compound & symmetry & system & functional & remark & result \\
\hline
zincblende indium monophosphide & F-43m & pair made of a Mg-for-In substitution and a P vacancy (Mg_In–V_P), charge +1, spin 1/2, about C3v symmetry & PBEsol on HSE06 geometries & this charge is never the stable one & net spin on all the In atoms 0.64 electrons; net spin on all the Mg atoms 0.05 electrons; net spin on all the P atoms 0.32 electrons \\
a-In-Zn-O (cation ratio In:Zn = 1:2) & - & Zn atom (bonded to 4 O; 2.49 Å from the defect) at an O vacancy holding two H (charge +2; as one H on metal and a hydroxyl; the missing O was bonded to 1 In and 3 Zn; nearest metals Zn at 1.7 Å, In at 1.9 Å, Zn at 2.2 Å, Zn at 2.7 Å and In at 3.3 Å) & LAK on r2SCAN geometries & such values missed their lab check; a learned potential made the glass & quadrupole coupling C_Q of ⁶⁷Zn 34.4 MHz \\
V_As near the interface of coherently strained In0.5Al0.5As on In0.5Ga0.5As(001) & - & 2.2 Å into the In0.5Al0.5As from interface 1, at a site bonded to 2 Al + 2 In & r²SCAN & one site in one model; one charge is only metastable; the defect moves or rebonds away from this site; includes a wider rearrangement of the stack; not converged with the cell's size; the same calculation in HSE06 missed its lab check & transition level above valence band of In0.5Ga0.5As (-2/-3) 0.87 eV \\
Pt (platinum) & Fm-3m & As substituting for Pt at the (111) coherent twin boundary & r²SCAN & this method missed its lab check & change in the fault energy per 1% of sites (estimated for a dilute random solution) -6.1 mJ/m² \\
reaction Ti(CH3)(NH2)Cp2* + H* → Ti(NH2)Cp2* + CH4* on N/Ti-terminated TiN(100) & - & - & rev-vdW-DF2 & this method missed its lab check & activation barrier from the separately adsorbed reactants 0.88 eV \\
beta-trisilicon tetranitride & - & pair made of an Al-for-Si substitution and antisite Si on the N sublattice (Al_Si–Si_N), in its lowest form at each charge & r²SCAN & the pair may not be bound; its two charges lie on unlike sites or axes; not checked against measurements & transition level above valence band (0/-2) 3.03 eV; pressure coefficient of the transition level's height above the valence band (0/-2) -12 meV/GPa; pressure coefficient of the transition level's depth below the conduction band (0/-2) 27 meV/GPa \\
aluminum-doped GaAs (F-43m) with a dopant concentration of 3.4×10²⁰ atoms/cm³ (1.56% of the gallium replaced) & - & periodic array of neutral dopants, at the undoped r2SCAN lattice, no spin-orbit coupling & r²SCAN & not checked against measurements & shift of the valence band edge on doping (aligned at the host's cores) -0.007 eV; spectral weight kept by the valence band edge 100 %; share of the valence band edge on Al 0.2 %; shift of the conduction band edge on doping (aligned at the host's cores) 0.015 eV; spectral weight kept by the conduction band edge 99 %; share of the conduction band edge on Al 0.3 % \\
hydroxylated α-Al2O3(0001) (15.3 bridging OH/nm²) & - & band of the bend of OH bonded to two Al (the highest in wavenumber of 4 such; one mode per cell) at the reacting site after the step O-H* + MoCl5 → O-MoCl4* + HCl, 1.4 nm² cell & rev-vdW-DF2 & not checked against measurements; the product may have lower forms & infrared intensity (per cell, field normal to the surface) 0.3 km/mol \\
Ta(110) + 19.6 O/nm² (adsorbed on the bare surface) & - & reaction O(g) → O(surface), 0.92 nm² cell & rev-vdW-DF2//r2SCAN+rVV10 & r2SCAN+rVV10 missed its lab check; a rebuilt layer, which a real surface needn't reach & mean reaction energy (from zero up to this coverage) -7.70 eV \\
amorphous In-Ga-Zn-O (In:Ga:Zn = 1:2:1) & - & O atom (bonded to 3 Ga; 2.70 Å from the defect) at an O vacancy (charge +2; the missing O was bonded to 1 In and 2 Ga; nearest metals Ga at 2.1 Å, Ga at 2.3 Å, In at 3.2 Å, In at 3.4 Å and Ga at 3.5 Å) & r²SCAN & not checked against measurements; a learned potential made the glass; the structure isn't a minimum in HSE06; includes a lasting rearrangement of the glass; without the cell's charged background, about 0.2 eV higher per unit of positive charge; with the core hole its sign may differ & initial-state O 1s binding-energy shift (relative to its element's mean in the defect-free film) 0.40 eV; initial-state O 1s binding-energy shift (relative to the same atom without the defect) 0.34 eV \\
B on C's site with added H near the interface of SiO2 on 4H-SiC(11-20) & - & 2.2 Å into the 4H-SiC from interface 1 & HISS & one site in one model; the passivant doesn't stay bonded at the defect; includes a wider rearrangement of the stack; its depth differs with its charge; the same calculation in HSE06 missed its lab check & transition level above valence band of 4H-SiC (+4/+3) 0.00 eV; transition level above valence band of 4H-SiC (+3/+2) 0.16 eV; transition level above valence band of 4H-SiC (+2/0) 0.49 eV \\
diamond (Fd-3m) with Te on 1.56% of the C sites (2.8×10²¹ cm⁻³) & - & periodic array of neutral dopants, at the undoped r2SCAN lattice, site symmetry 3m, no spin-orbit coupling & HSE06 on r2SCAN geometries & not checked against measurements & calculated band gap of the undoped host 5.295 eV \\
As-doped γ-InSe (space group R3m), 6.25% As on the Se sublattice, 1.1×10²¹ cm⁻³ & - & bulk layered crystal, periodic array of neutral dopants, site beside 3 In (in its layer's lower half, along z), at the undoped r2SCAN+rVV10 lattice, site symmetry 3m, no spin-orbit coupling & HSE06 on r2SCAN+rVV10 geometries & not checked against measurements; another form is close in energy, and other methods may prefer it & number of free holes per dopant 1 \\
a-In-Zn-O (cation ratio In:Zn = 1:3) & - & H atom (of a hydroxyl; nearest O at 0.986 and 1.91 Å; its O has Zn at 2.09 Å (which has 4 O), In at 2.19 Å (6 O), In at 2.34 Å (6 O)) at interstitial H (charge +1; as a hydroxyl; nearest metals Zn at 2.4 Å, Zn at 2.4 Å, Zn at 2.6 Å, In at 2.6 Å and In at 2.9 Å) & LAK on r2SCAN geometries & such values missed their lab check, which had only other elements; a learned potential made the glass & quadrupole coupling C_Q of ²H 0.234 MHz; field-gradient asymmetry η 0.04 \\
amorphous In-Ga-Zn-O (In:Ga:Zn = 1:1:2) & - & Zn atom (bonded to 4 O; 3.20 Å from the defect) at an O vacancy (charge +2; the missing O was bonded to 1 Ga and 3 Zn; nearest metals Zn at 2.2 Å, Zn at 2.3 Å, Zn at 2.3 Å, Ga at 2.7 Å and Zn at 3.2 Å) & r²SCAN & not checked against measurements; a learned potential made the glass; without the cell's charged background, about 0.2 eV higher per unit of positive charge; with the core hole its sign may differ & initial-state Zn 1s binding-energy shift (relative to its element's mean in the defect-free film) 0.35 eV; initial-state Zn 1s binding-energy shift (relative to the same atom without the defect) 0.21 eV \\
α-quartz SiO2(10-10) with 7.6 vicinal silanols per nm² & - & etch step (*O)2SiF2 + HF(g) + NH3(g) → (*O)SiF3 + *OH + NH3(g) (HF breaking the Si-O back bond, with NH3 as the proton's relay; once the site has reacted with 1 HF), 1.31 nm² cell & rev-vdW-DF2//r2SCAN+rVV10 & r2SCAN+rVV10 missed its lab check on barriers; a better way to the gas may need less; a lower path may exist; a proton is already shared or passed in the adsorbed state & overall barrier (largest rise from any state to a later one, desorption included) 1.66 eV \\
fluorinated monoclinic HfO2(-111), with 18.3 F per nm², then modified (O replaced by 2 F: 2.3 per nm²) & - & recoil ejection of HfF from the surface, kick along the outward normal to the group HfF as a whole, which has 4 Hf-F and 1 Hf-O bonds to the surface and whose Hf lies 2.01 Å below the highest atom, 1.31 nm² cell at 0 K, one trajectory after a recoil of 11.92 eV & r2SCAN molecular dynamics & - & gain in potential energy (at 15.87 fs) 1.97 eV; gain in potential energy (at 35.54 fs) 5.30 eV; gain in potential energy (at 59.54 fs) 6.68 eV; gain in potential energy (at 92.54 fs) 7.84 eV; gain in potential energy (at 131.54 fs) 8.51 eV; gain in potential energy (at 170.54 fs) 9.17 eV \\
zincblende gallium monoarsenide & - & pair made of a Se-for-As substitution and H at an interstitial site (Se_As–H_i), charge +1, spin 1/2, about C3v symmetry, nucleus: Ga with 4 As at 2.44 to 2.45 Å, 5.86 Å from the atom with the most spin, mean of 3 alike & HSE & this charge is never the stable one & net spin on the atom (in its Voronoi cell) 0.007 electrons; net s spin on the atom (in its PAW sphere) 0.002 electrons; net p spin on the atom (in its PAW sphere) 0.005 electrons \\
MoO2Cl2 adsorbed on a silicon-terminated Mo3Si(110) slab precovered with 7.4 chlorine atoms per nm² & - & 1.35 nm² cell & optB88-vdW//rev-vdW-DF2 & the same calculation in rev-vdW-DF2 missed its lab check on clean surfaces; the layer rearranges into a higher form than its reference, and a lower one may exist & adsorption energy (negative if bound) -0.91 eV \\
Si-terminated CoSi2(111) with one Si atom in the surface plane replaced by Pd & - & - & r2SCAN+rVV10 on rescaled rev-vdW-DF2 geometries & the same calculation in rev-vdW-DF2 missed its lab check on pure metals; the thin clean slab is slightly more stable with its upper planes slid & substitution energy (Pd taken from solid Pd, Si returned to solid Si) 1.17 eV; segregation energy (from the like site 6.1 Å deep, negative if this site is favored) 0.13 eV \\
V_O defect in the interface region of a-La2O3 on a-SiO2 & - & 1.2 Å into the amorphous SiO2 from interface 1, total charge 0, reaction: Si-Si + HF → Si-F + H-Si & r2SCAN + harmonic transition-state theory & one path at one site in one model; may include a change elsewhere in the stack; only H's modes are counted; no tunnelling; not checked against measurements & kinetic isotope effect on the forward rate, hydrogen over deuterium (at 125 °C) 3.5; kinetic isotope effect on the forward rate, hydrogen over deuterium (at 400 °C) 2.2 \\
β-Ga2O3:V (C2/m) with [V] = 3.2×10²¹ cm⁻³ (8.33% of the Ga sites) & - & periodic array of neutral dopants, site beside 6 O, at the undoped r2SCAN lattice, no spin-orbit coupling & r²SCAN & not checked against measurements & calculated mean energy of the lowest majority-spin impurity band in the gap (above the valence band edge) 2.04 eV; calculated bottom of the lowest majority-spin impurity band in the gap (above the valence band edge) 1.97 eV; calculated top of the lowest majority-spin impurity band in the gap (above the valence band edge) 2.10 eV; filling of the lowest majority-spin impurity band in the gap 100 %; share on V of the lowest majority-spin impurity band in the gap 87 %; share on V's neighbors of the lowest majority-spin impurity band in the gap 7 % \\
individual Hf atom on a free-standing 1H-MoTe2 monolayer in which O occupies one Te site of the upper Te plane & - & where it lands from above & r2SCAN+rVV10 & the atom pulls one of the sheet's from its place & Bader charge of Hf 1.75 e; Hirshfeld moment of Hf 0.00 μB; net spin moment 0.0 μB; shortest Hf-O distance 1.86 Å; shortest Hf-Mo distance 2.73 Å; shortest Hf-Te distance 2.96 Å \\
lithium-doped CdTe (F-43m) with a dopant concentration of 2.3×10²⁰ atoms/cm³ (1.56% of the cadmium replaced) & - & periodic array of neutral dopants, at the undoped r2SCAN+rVV10 lattice, no spin-orbit coupling & LAK on r2SCAN geometries & not checked against measurements & Fermi level below the valence band edge (undoped host with as many holes in jellium) 0.080 eV \\
gas-phase dissociation Fe(iPr-amd)2⁻ → Fe(iPr-amd)⁻ + iPr-amd & - & iPr-amd: N,N'-diisopropylacetamidinato & ωB97M-V//ωB97X-D3(BJ) & not checked against measurements; more diffuse functions might bind the anion more; the ion is at best metastable & dissociation energy at 0 K 3.58 eV \\
germanium (100)-(2×1) whose dimers each hold one OH and one hydrogen, all OH on the same side of the row, after 3.1 OH per nm² are replaced by chlorine & - & 1.28 nm² cell & r2SCAN+rVV10 & - & number of broken back bonds in the cell 0 \\
one vanadium atom on free-standing monolayer 1H-WSe2 with a vacancy of one tungsten and all its six selenium neighbours & - & - & HSE06+rVV10 on r2SCAN+rVV10 geometries & the same calculation in r2SCAN+rVV10 missed its lab check; includes a lasting relaxation of the sheet; the empty opening is metastable & binding energy (at its deepest site, against the free atom, positive if bound) 6.15 eV; energy relative to the free atom (at the transition state for passing through) -5.06 eV; energy relative to an adatom on the pristine sheet (at its deepest site) -4.94 eV; energy relative to an adatom on the pristine sheet (at the transition state for passing through) -3.85 eV \\
Ga vacancy near the pseudomorphic Al0.25Ga0.75N/GaN(0001) interface & - & 4.2 Å into the Al0.25Ga0.75N from interface 1, the Ga face, (0001), of GaN against Al0.25Ga0.75N, at a site bonded to 4 N & HSE & one site in one model; a metastable level; a broken-symmetry spin state; this method missed its lab check & transition level above valence band of GaN (+1/0) 0.69 eV; transition level below conduction band of GaN (+1/0) 2.52 eV; transition level above valence band of Al0.25Ga0.75N (+1/0) 0.87 eV; transition level below conduction band of Al0.25Ga0.75N (+1/0) 2.84 eV \\
wurtzite gallium mononitride & P6_3mc & pair made of a Be-for-Ga substitution and F at an interstitial site (Be_Ga–F_i), charge -1, spin 1/2, about Cs symmetry, nucleus: Ga with 4 N at 1.92 to 1.96 Å, 1.92 Å from the atom with the most spin, mean of 2 alike & HSE & the isotropic part lacks core polarization & principal ⁶⁹Ga hyperfine value (smallest in size) -49.0 MHz; principal ⁶⁹Ga hyperfine value (middle in size) -51.4 MHz; principal ⁶⁹Ga hyperfine value (largest in size) -52.5 MHz \\
gaseous (CH2SiCl2)2 & - & name: 1,1,3,3-tetrachloro-1,3-disilacyclobutane & G0W0@ωB97X-D3(BJ)//ωB97X-D3(BJ) & - & binding energy of occupied level 1 (counted from the highest, with levels of like energy grouped) 10.6 eV; binding energy of occupied level 2 (counted from the highest, with levels of like energy grouped) 11.2 eV; binding energy of occupied level 3 (counted from the highest, with levels of like energy grouped) 11.8 eV; binding energy of occupied level 4 (counted from the highest, with levels of like energy grouped) 12.1 eV; binding energy of occupied level 5 (counted from the highest, with levels of like energy grouped) 12.4 eV; binding energy of occupied level 6 (counted from the highest, with levels of like energy grouped) 12.9 eV \\
the gas-phase dissociative ionization e⁻ + Te(NEt2)(OH) → Te(OH)⁺ + NEt2 + 2 e⁻ & - & - & CCSD(T)//ωB97X-D3(BJ) & not checked against measurements & thermochemical threshold energy at 0 K 10.62 eV \\
the reaction CH4* → CH3* + H* on Sc/Si-terminated ScSi(010) (axes c < a < b) & - & - & rev-vdW-DF2 & - & C-H distance in the transition state (breaking bond) 1.70 Å; magnitude of the transition state's imaginary frequency (rigid slab) 1026 cm-1; net Bader charge on the adsorbate in the transition state -0.67 e; zero-point correction to the forward barrier -0.21 eV \\